Compound, Symmetry, Case, Method, Remark, Result
β-Ga2O3, C2/m, "F on O's site next to Fe on Ga's site, in its lowest form at each charge", HSE, the supercell may bias an open shell's anisotropy; not checked against measurements, slope of the formation energy with tensile biaxial strain in the (001) plane (charge 0) -99 meV/%; slope of the formation energy with tensile strain under uniaxial stress along [100] (charge 0) -9 meV/%
α-quartz SiO2, P3221, "Hf on Si's site next to Zr on Si's site, in its lowest form at each charge", DD-r2SCAN, the supercell may bias an open shell's anisotropy; depends on the cell's size; not checked against measurements, "slope of the formation energy with tensile biaxial strain in the (001) plane (charge +1, Fermi level at the valence band top) -106 meV/%; slope of the formation energy with tensile strain under uniaxial stress along [100] (charge +1, Fermi level at the valence band top, minimum over orientations) -91 meV/%; slope of the formation energy with tensile strain under uniaxial stress along [100] (charge +1, Fermi level at the valence band top, maximum over orientations) -4 meV/%"